| Formula | Space group | Method | Remark | Alloy formation enthalpy from the Pm-3m parent compounds Ca3SnO and Ca3GeO [meV atom⁻¹] |
|---|---|---|---|---|
| Ca6GeO2Sn | Fm-3m | HSE | doubtful: it includes the strain energy of another functional's geometry | 5.250 |